Calculated properties

CsHgBr3 (Pm-3m)
functional: DFT (r2SCAN)
crystal density: 5.392 g/cm3
average nearest-neighbour interatomic distance: 3.037 angstrom
lattice constant a: 5.610 angstrom
mean distance d_avg of the 6 nearest atoms from the Hg site: 2.805 angstrom
measured: a = 5.77 Å (perovskite)